With HSE06, we obtain for ZrIn2Ga [I4/mmm] a density of states within about 0.4 eV of the Fermi energy of 0.252 states/eV per atom.

Calculations on a neutral W vacancy (14-fold site) in WMoCr [P3m1] (36-atom cell) with r²SCAN yield an average outward displacement of the defect's nearest neighbors of -0.015 Å and a maximum host-atom displacement Δr_max of 0.088 Å.